Calculated properties

formula & symmetry & system & functional & remark & defect formation enthalpy ΔHf [eV] \\
\hline
InAl2N3 & P3m1 & neutral O interstitial, 36-atom cell, from the pure elements & PBEsol & - & 0.28 \\
silicon phosphide & - & neutral Si-on-P antisite (site 1 of 3) in a sheet, supercell of 36 atoms, under phosphorus-rich conditions & r2SCAN & - & 2.39 \\
Sc2AuGaTe5 & P3m1 & neutral Sc-on-Au antisite, relative to the pure elements, supercell of 36 atoms & PET-OMAD-S (machine-learned potential) & doubtful: it includes the strain energy of another functional's geometry & -3.28 \\
GaAl3N4 & R-3m & neutral Ga monovacancy, relative to the pure elements, supercell of 32 atoms & PBE & - & 4.73 \\
tetrataenite (NiFe) & - & neutral Fe monovacancy, supercell of 32 atoms, under iron-rich conditions & PBEsol & - & 2.06 \\
AlGa3N2P2 & P3m1 & neutral P monovacancy (next to 3 Al and 1 Ga), biaxially strained by +2.4% in the (0001) plane, supercell of 32 atoms, pure-element chemical potentials & LDA & doubtful: it includes the strain energy of another functional's geometry & 2.77 \\
LaAuAl3 & I4mm & neutral N interstitial, 25-atom cell, from the pure elements & PET-OMAD-S (machine-learned potential) & - & -1.38 \\
β-germanium nitride & - & neutral N monovacancy (site 1 of 2), supercell of 28 atoms, under germanium-rich conditions & PBE & doubtful: it includes the strain energy of another functional's geometry & 2.38 \\
RhNiAl2 & P4/mmm & neutral Ni-on-Rh antisite, relative to the pure elements, supercell of 32 atoms & PBEsol & - & 0.89 \\
Al4P3As & Pm & neutral native P interstitial, relative to the pure elements, supercell of 32 atoms & PBEsol & - & 2.97 \\
HgZn7S6Te2 & P3m1 & neutral Te-on-S antisite (site 2 of 6), 48-atom cell, from the pure elements & PBE & doubtful: it includes the strain energy of another functional's geometry & 1.18 \\
LaPd2Sb2 & P4/nmm & neutral interstitial O atom, relative to the pure elements, supercell of 30 atoms & r2SCAN & - & -1.70 \\